Relaxed structures from a DFT study of interstitial Ag at the 90° Shockley partial in Si (Fd-3m)

They can include metastable forms and reference structures, such as a clean host or a free molecule. Learned potentials proposed many of the starting structures, and made any amorphous part.

The defect in the dipole's cell (AgSi576, net moment 1 μB), relaxed in r2SCAN:
577
Lattice="18.8433 -18.9121 -0.0004 21.0148 18.9121 -0.0003 0 0 15.3992" pbc="T T T"
Si 16.467 -12.986 0.042
Si 23.088 -12.989 0.043
Si 18.68 -12.198 0.036
Si 25.259 -12.154 0.037
Si 11.933 -9.847 0.029
Si 7.474 -6.654 0.049
Si 9.705 -5.788 0.045
Si 30.724 5.807 0.033
Si 32.957 6.667 0.043
Si 26.252 9.059 -0.001
Si 28.492 9.86 0.028
Si 15.172 12.171 0.03
Si 21.756 12.212 0.036
Si 17.349 12.995 0.035
Si 23.971 12.999 0.046
Si 21.016 -16.151 0.097
Si 16.582 -15.344 0.079
Si 9.695 -3.371 0.067
Si 31.803 -2.9 0.094
Si 5.071 -2.747 0.106
Si 35.393 2.758 0.083
Si 8.649 2.899 0.128
Si 30.752 3.396 0.051
Si 4.347 3.57 0.099
Si 17.259 15.344 0.081
Si 23.875 15.359 0.088
Si 19.433 16.159 0.09
Si 37.991 -0.392 0.161
Si 2.491 0.404 0.186
Si 35.751 0.406 0.203
Si 4.746 -0.391 0.257
Si 31.377 -0.622 0.463
Si 9.091 0.621 0.531
Si 29.048 -0.611 1.447
Si 11.358 0.63 1.424
Si 15.736 -0.395 1.692
Si 24.632 0.406 1.693
Si 26.372 -5.913 1.849
Si 26.435 -3.571 1.814
Si 13.146 -3.473 1.823
Si 19.891 -3.542 1.828
Si 28.659 -2.894 1.811
Si 15.445 -2.741 1.819
Si 22.124 -2.737 1.82
Si 22.379 -0.386 1.757
Si 17.995 0.396 1.756
Si 18.279 2.745 1.817
Si 24.94 2.751 1.819
Si 11.775 2.912 1.784
Si 27.231 3.486 1.815
Si 13.989 3.598 1.803
Si 20.514 3.551 1.831
Si 14.053 5.937 1.843
Si 15.3 -9.833 1.926
Si 21.95 -9.841 1.917
Si 28.522 -9.793 1.867
Si 17.53 -9.052 1.916
Si 24.146 -9.032 1.908
Si 30.741 -6.78 1.863
Si 17.557 -6.69 1.875
Si 24.165 -6.688 1.87
Si 13.084 -5.854 1.877
Si 19.789 -5.9 1.867
Si 20.627 5.91 1.868
Si 27.327 5.865 1.88
Si 29.586 6.635 1.94
Si 16.258 6.706 1.866
Si 22.859 6.701 1.878
Si 9.688 6.803 1.861
Si 16.282 9.049 1.905
Si 22.897 9.064 1.917
Si 11.906 9.815 1.866
Si 25.128 9.848 1.93
Si 18.478 9.854 1.916
Si 17.708 -16.142 2.017
Si 19.903 -15.348 2.015
Si 13.107 -13.005 1.973
Si 19.792 -12.992 1.968
Si 15.333 -12.202 1.962
Si 21.989 -12.196 1.962
Si 10.815 -9.026 1.955
Si 10.827 -6.621 1.958
Si 32.922 -5.977 1.963
Si 6.319 -5.886 1.98
Si 32.872 -3.645 2.018
Si 6.247 -3.513 2.018
Si 35.017 -2.781 2.02
Si 8.467 -2.648 2.028
Si 32.044 2.702 1.98
Si 5.443 2.77 2.035
Si 34.256 3.541 2.007
Si 7.57 3.664 2.04
Si 7.51 5.995 1.968
Si 29.607 9.039 1.954
Si 18.445 12.207 1.959
Si 25.107 12.219 1.966
Si 20.642 13.003 1.967
Si 20.541 15.358 2.012
Si 22.738 16.152 2.021
Si 1.423 -0.399 2.105
Si 39.033 0.41 2.097
Si 34.748 -0.431 2.155
Si 5.811 0.423 2.207
Si 32.496 0.289 2.284
Si 8.089 -0.31 2.39
Ag 30.122 1.178 2.934
Si 12.37 -0.304 3.419
Si 27.819 0.262 3.526
Si 25.576 -0.435 3.641
Si 14.662 0.406 3.592
Si 25.385 -2.775 3.735
Si 12.023 -2.646 3.74
Si 19.067 -0.399 3.689
Si 21.317 0.409 3.695
Si 14.994 2.75 3.72
Si 17.215 3.54 3.746
Si 10.774 3.761 3.735
Si 18.637 -9.844 3.846
Si 25.226 -9.822 3.838
Si 20.85 -9.054 3.838
Si 14.172 -9.046 3.847
Si 27.422 -9.046 3.793
Si 14.197 -6.666 3.807
Si 20.873 -6.698 3.798
Si 27.422 -6.727 3.777
Si 29.643 -6.054 3.779
Si 16.451 -5.901 3.795
Si 23.084 -5.901 3.79
Si 29.644 -3.75 3.758
Si 23.17 -3.551 3.752
Si 16.547 -3.539 3.751
Si 18.806 -2.751 3.751
Si 28.246 2.675 3.78
Si 21.596 2.76 3.755
Si 23.857 3.55 3.759
Si 17.322 5.897 3.786
Si 23.964 5.912 3.8
Si 10.78 6.066 3.774
Si 12.999 6.743 3.773
Si 19.536 6.7 3.798
Si 26.218 6.677 3.812
Si 13.003 9.063 3.793
Si 19.571 9.058 3.837
Si 15.2 9.837 3.835
Si 21.786 9.852 3.847
Si 21.015 -16.151 3.949
Si 16.574 -15.348 3.938
Si 16.462 -12.989 3.895
Si 23.086 -12.99 3.893
Si 18.676 -12.203 3.887
Si 25.258 -12.156 3.886
Si 11.933 -9.845 3.88
Si 7.475 -6.655 3.9
Si 9.705 -5.788 3.895
Si 9.696 -3.372 3.916
Si 31.773 -2.888 3.947
Si 30.784 3.441 3.938
Si 4.346 3.569 3.949
Si 30.711 5.841 3.883
Si 32.96 6.668 3.895
Si 26.253 9.058 3.851
Si 28.492 9.858 3.881
Si 15.171 12.171 3.882
Si 21.756 12.211 3.887
Si 17.347 12.997 3.892
Si 23.971 12.999 3.896
Si 17.255 15.347 3.947
Si 23.875 15.359 3.939
Si 19.429 16.161 3.946
Si 5.071 -2.748 3.956
Si 37.97 -0.393 4.033
Si 2.49 0.404 4.038
Si 35.384 2.755 3.958
Si 8.649 2.899 3.977
Si 4.746 -0.391 4.107
Si 35.718 0.401 4.095
Si 31.345 -0.613 4.349
Si 9.092 0.621 4.38
Si 29 -0.632 5.323
Si 11.359 0.63 5.274
Si 15.735 -0.396 5.542
Si 22.361 -0.385 5.632
Si 17.994 0.395 5.609
Si 24.602 0.411 5.599
Si 11.776 2.912 5.633
Si 28.521 -9.794 5.716
Si 30.738 -6.785 5.714
Si 17.555 -6.692 5.726
Si 24.156 -6.699 5.72
Si 13.084 -5.854 5.728
Si 19.787 -5.902 5.72
Si 26.36 -5.933 5.7
Si 26.413 -3.598 5.667
Si 13.146 -3.474 5.673
Si 19.888 -3.543 5.683
Si 28.626 -2.915 5.658
Si 15.445 -2.742 5.67
Si 22.121 -2.739 5.677
Si 18.278 2.744 5.668
Si 24.941 2.753 5.69
Si 27.237 3.503 5.743
Si 13.989 3.598 5.653
Si 20.512 3.551 5.683
Si 14.053 5.937 5.693
Si 20.626 5.91 5.719
Si 27.327 5.878 5.742
Si 16.258 6.705 5.715
Si 22.859 6.702 5.73
Si 9.687 6.802 5.71
Si 11.905 9.811 5.716
Si 13.098 -13.015 5.829
Si 19.79 -12.994 5.819
Si 15.324 -12.207 5.813
Si 21.987 -12.199 5.812
Si 15.296 -9.837 5.777
Si 21.945 -9.846 5.768
Si 17.527 -9.055 5.767
Si 10.815 -9.026 5.807
Si 24.14 -9.041 5.759
Si 10.827 -6.621 5.808
Si 32.915 -5.971 5.807
Si 6.319 -5.886 5.83
Si 7.51 5.995 5.817
Si 29.59 6.633 5.815
Si 16.281 9.049 5.755
Si 29.608 9.038 5.808
Si 22.897 9.064 5.768
Si 25.128 9.848 5.78
Si 18.478 9.853 5.767
Si 18.445 12.206 5.811
Si 25.107 12.219 5.816
Si 20.642 13.003 5.818
Si 17.708 -16.143 5.872
Si 19.902 -15.349 5.867
Si 32.856 -3.635 5.871
Si 6.248 -3.514 5.868
Si 34.99 -2.756 5.873
Si 8.468 -2.649 5.877
Si 31.987 2.673 5.888
Si 5.443 2.77 5.885
Si 34.205 3.527 5.87
Si 7.57 3.664 5.889
Si 20.541 15.358 5.864
Si 22.738 16.152 5.872
Si 1.424 -0.4 5.958
Si 34.621 -0.409 6.03
Si 39.034 0.41 5.953
Si 5.812 0.423 6.056
Si 8.09 -0.311 6.239
Si 32.335 0.325 6.212
Si 12.37 -0.304 7.269
Si 28.007 0.305 7.301
Si 14.662 0.406 7.442
Si 19.056 -0.4 7.548
Si 25.72 -0.396 7.472
Si 27.422 -9.048 7.644
Si 20.88 -6.691 7.649
Si 27.423 -6.729 7.628
Si 29.643 -6.054 7.629
Si 16.449 -5.903 7.646
Si 23.094 -5.888 7.641
Si 29.647 -3.751 7.599
Si 16.544 -3.541 7.602
Si 23.192 -3.532 7.604
Si 18.803 -2.753 7.604
Si 25.412 -2.742 7.584
Si 12.023 -2.646 7.59
Si 21.302 0.41 7.561
Si 28.395 2.643 7.617
Si 14.993 2.75 7.57
Si 21.591 2.76 7.609
Si 17.215 3.54 7.596
Si 23.85 3.552 7.619
Si 10.774 3.761 7.584
Si 17.322 5.896 7.635
Si 10.78 6.066 7.623
Si 12.999 6.743 7.622
Si 19.536 6.699 7.648
Si 13.002 9.063 7.643
Si 16.461 -12.989 7.745
Si 23.087 -12.991 7.743
Si 18.675 -12.201 7.737
Si 25.258 -12.157 7.737
Si 11.93 -9.851 7.731
Si 18.639 -9.842 7.697
Si 25.226 -9.824 7.688
Si 14.169 -9.05 7.698
Si 20.853 -9.049 7.688
Si 14.195 -6.669 7.658
Si 9.706 -5.788 7.745
Si 30.719 5.794 7.745
Si 23.963 5.914 7.653
Si 26.217 6.685 7.671
Si 32.951 6.662 7.748
Si 19.571 9.057 7.687
Si 26.252 9.063 7.704
Si 15.198 9.841 7.682
Si 21.786 9.851 7.697
Si 28.493 9.859 7.733
Si 15.168 12.176 7.727
Si 21.756 12.211 7.737
Si 17.343 13.004 7.738
Si 23.971 12.998 7.746
Si 21.016 -16.151 7.799
Si 16.568 -15.348 7.789
Si 7.475 -6.654 7.75
Si 9.696 -3.372 7.766
Si 31.772 -2.876 7.81
Si 5.072 -2.748 7.805
Si 35.374 2.757 7.805
Si 8.649 2.899 7.826
Si 30.73 3.378 7.768
Si 4.347 3.569 7.8
Si 17.245 15.356 7.79
Si 23.876 15.358 7.789
Si 19.423 16.162 7.793
Si 37.953 -0.393 7.877
Si 2.495 0.404 7.887
Si 35.693 0.4 7.934
Si 4.749 -0.392 7.957
Si 31.319 -0.597 8.206
Si 9.093 0.621 8.229
Si 29.055 -0.612 9.144
Si 11.358 0.631 9.123
Si 15.731 -0.396 9.395
Si 24.655 0.405 9.419
Si 26.369 -5.921 9.549
Si 26.43 -3.583 9.513
Si 13.145 -3.474 9.524
Si 19.894 -3.542 9.532
Si 28.646 -2.896 9.497
Si 15.443 -2.742 9.521
Si 22.128 -2.736 9.526
Si 22.396 -0.386 9.469
Si 17.988 0.396 9.464
Si 18.275 2.745 9.52
Si 24.965 2.75 9.529
Si 11.775 2.912 9.483
Si 27.269 3.481 9.542
Si 13.988 3.599 9.502
Si 20.51 3.552 9.536
Si 14.052 5.937 9.543
Si 15.295 -9.839 9.627
Si 21.949 -9.843 9.618
Si 28.522 -9.795 9.567
Si 17.526 -9.055 9.616
Si 24.144 -9.035 9.608
Si 30.739 -6.786 9.564
Si 17.557 -6.692 9.576
Si 24.163 -6.692 9.57
Si 13.083 -5.855 9.578
Si 19.789 -5.901 9.569
Si 20.626 5.91 9.57
Si 27.336 5.862 9.584
Si 16.257 6.706 9.563
Si 22.858 6.703 9.581
Si 9.688 6.801 9.561
Si 16.281 9.049 9.601
Si 22.897 9.065 9.618
Si 11.905 9.811 9.567
Si 18.477 9.855 9.614
Si 25.128 9.85 9.632
Si 17.707 -16.142 9.719
Si 19.902 -15.348 9.715
Si 13.095 -13.018 9.677
Si 19.792 -12.992 9.668
Si 15.322 -12.21 9.663
Si 21.988 -12.197 9.661
Si 10.814 -9.026 9.657
Si 10.826 -6.622 9.659
Si 32.917 -5.976 9.658
Si 6.319 -5.885 9.68
Si 32.857 -3.644 9.721
Si 6.248 -3.513 9.717
Si 34.99 -2.758 9.724
Si 8.468 -2.648 9.727
Si 31.964 2.656 9.724
Si 5.446 2.77 9.734
Si 34.186 3.522 9.713
Si 7.572 3.664 9.739
Si 7.511 5.995 9.668
Si 29.595 6.628 9.658
Si 29.61 9.033 9.657
Si 18.443 12.209 9.656
Si 25.108 12.22 9.666
Si 20.641 13.004 9.665
Si 20.54 15.359 9.71
Si 22.737 16.152 9.719
Si 1.422 -0.399 9.801
Si 39.03 0.41 9.792
Si 34.628 -0.41 9.884
Si 5.816 0.423 9.905
Si 8.092 -0.31 10.088
Si 32.344 0.317 10.065
Si 12.366 -0.304 11.119
Si 28.046 0.312 11.142
Si 25.748 -0.393 11.312
Si 14.656 0.407 11.293
Si 29.652 -3.742 11.446
Si 25.424 -2.737 11.431
Si 12.021 -2.646 11.44
Si 19.071 -0.399 11.391
Si 21.325 0.409 11.398
Si 14.99 2.75 11.42
Si 17.21 3.542 11.445
Si 10.774 3.76 11.435
Si 18.641 -9.841 11.546
Si 25.228 -9.821 11.538
Si 14.17 -9.049 11.548
Si 20.855 -9.047 11.537
Si 27.424 -9.045 11.494
Si 14.197 -6.668 11.507
Si 20.884 -6.689 11.498
Si 27.426 -6.725 11.477
Si 29.645 -6.047 11.477
Si 16.45 -5.902 11.495
Si 23.098 -5.884 11.49
Si 16.547 -3.539 11.451
Si 23.201 -3.528 11.452
Si 18.807 -2.75 11.452
Si 28.399 2.654 11.455
Si 21.602 2.76 11.454
Si 23.866 3.549 11.46
Si 17.319 5.899 11.485
Si 23.968 5.911 11.499
Si 10.78 6.065 11.474
Si 12.998 6.743 11.473
Si 19.534 6.701 11.497
Si 26.223 6.676 11.513
Si 13.002 9.063 11.494
Si 19.57 9.059 11.534
Si 15.2 9.834 11.531
Si 21.785 9.853 11.546
Si 21.02 -16.15 11.646
Si 16.566 -15.348 11.634
Si 16.463 -12.988 11.593
Si 23.088 -12.989 11.592
Si 18.677 -12.2 11.586
Si 25.259 -12.155 11.586
Si 11.931 -9.85 11.58
Si 7.475 -6.654 11.599
Si 9.705 -5.788 11.595
Si 9.695 -3.372 11.616
Si 35.371 2.757 11.646
Si 30.733 3.378 11.612
Si 4.35 3.57 11.648
Si 30.721 5.794 11.592
Si 32.952 6.663 11.596
Si 26.255 9.057 11.551
Si 28.493 9.859 11.58
Si 15.173 12.166 11.574
Si 21.756 12.212 11.585
Si 17.346 13.001 11.587
Si 23.971 13 11.595
Si 17.25 15.353 11.637
Si 23.876 15.359 11.636
Si 19.427 16.161 11.641
Si 31.782 -2.883 11.661
Si 5.072 -2.747 11.654
Si 37.966 -0.392 11.722
Si 2.497 0.405 11.73
Si 8.649 2.899 11.677
Si 4.75 -0.391 11.803
Si 35.712 0.402 11.777
Si 31.343 -0.603 12.058
Si 9.091 0.621 12.081
Si 29.077 -0.606 12.998
Si 11.357 0.63 12.975
Si 15.732 -0.395 13.24
Si 28.654 -2.888 13.348
Si 22.407 -0.384 13.314
Si 17.991 0.397 13.305
Si 24.671 0.406 13.261
Si 11.775 2.912 13.334
Si 28.521 -9.793 13.417
Si 30.739 -6.781 13.413
Si 17.559 -6.69 13.425
Si 24.167 -6.688 13.419
Si 13.083 -5.854 13.427
Si 19.792 -5.899 13.418
Si 26.372 -5.917 13.398
Si 26.438 -3.578 13.363
Si 13.145 -3.473 13.372
Si 19.898 -3.54 13.38
Si 15.443 -2.741 13.368
Si 22.134 -2.733 13.373
Si 18.276 2.746 13.365
Si 24.971 2.751 13.379
Si 27.276 3.482 13.389
Si 13.988 3.599 13.353
Si 20.51 3.552 13.377
Si 14.052 5.937 13.393
Si 20.626 5.911 13.417
Si 27.338 5.863 13.433
Si 16.257 6.706 13.415
Si 22.859 6.703 13.427
Si 9.688 6.803 13.411
Si 11.904 9.815 13.417
Si 13.1 -13.017 13.524
Si 19.794 -12.991 13.517
Si 15.326 -12.208 13.512
Si 21.99 -12.195 13.511
Si 15.297 -9.837 13.476
Si 21.951 -9.841 13.467
Si 17.529 -9.053 13.466
Si 10.815 -9.025 13.505
Si 24.146 -9.033 13.458
Si 10.827 -6.621 13.508
Si 32.923 -5.988 13.504
Si 6.318 -5.885 13.529
Si 7.51 5.995 13.517
Si 29.595 6.634 13.501
Si 29.609 9.037 13.504
Si 16.281 9.05 13.454
Si 22.896 9.065 13.466
Si 25.128 9.849 13.478
Si 18.479 9.853 13.464
Si 18.446 12.205 13.504
Si 25.107 12.219 13.515
Si 20.643 13.002 13.515
Si 17.714 -16.14 13.561
Si 19.907 -15.346 13.561
Si 32.873 -3.662 13.56
Si 6.247 -3.513 13.567
Si 34.999 -2.762 13.571
Si 8.467 -2.648 13.577
Si 1.433 -0.398 13.646
Si 39.049 0.413 13.633
Si 31.974 2.654 13.564
Si 5.444 2.77 13.584
Si 34.193 3.524 13.558
Si 7.571 3.664 13.589
Si 20.544 15.357 13.557
Si 22.74 16.152 13.568
Si 34.653 -0.411 13.721
Si 5.811 0.423 13.755
Si 8.089 -0.311 13.939
Si 32.381 0.317 13.902
Si 12.37 -0.304 14.969
Si 28.046 0.318 14.988
Si 14.661 0.407 15.141
Si 19.064 -0.399 15.234
Si 25.749 -0.39 15.164
Si 21.315 0.409 15.236
Si 27.424 -9.043 15.344
Si 20.885 -6.687 15.347
Si 27.427 -6.722 15.328
Si 29.645 -6.041 15.328
Si 16.45 -5.902 15.344
Si 23.099 -5.883 15.339
Si 29.66 -3.734 15.298
Si 16.546 -3.539 15.299
Si 23.202 -3.526 15.301
Si 18.805 -2.751 15.298
Si 25.425 -2.734 15.279
Si 12.023 -2.646 15.289
Si 28.407 2.656 15.31
Si 14.994 2.75 15.269
Si 21.592 2.76 15.298
Si 17.215 3.541 15.295
Si 23.85 3.549 15.298
Si 10.774 3.761 15.285
Si 17.321 5.898 15.335
Si 23.964 5.912 15.346
Si 10.78 6.066 15.323
Si 12.998 6.744 15.323
Si 19.536 6.7 15.347
Si 13.003 9.064 15.343
Si 18.643 -9.839 15.395
Si 25.228 -9.82 15.388
Si 14.171 -9.047 15.396
Si 20.857 -9.045 15.387
Si 14.197 -6.666 15.356
Si 26.219 6.679 15.358
Si 19.571 9.058 15.385
Si 15.2 9.837 15.384
Si 21.786 9.852 15.396
